Computed values

Rb3K4Mg8Ga8(NO)F48·H2O (space group P1) / r²SCAN / D_calc: 3.28 g cm⁻³ / energy relative to the most stable decomposition products: 22 meV per atom / atomisation energy per atom: 4.40 eV atom⁻¹
tetragonal copper(II) aluminate (space group I-42d, #122) / r²SCAN+U / D_calc: 4.06 g cm⁻³ / energy relative to the most stable decomposition products: 125 meV per atom; vs measured: CuAl2O4 (spinel, Fd-3m): density = 4.55 g/cm³ (X-ray density)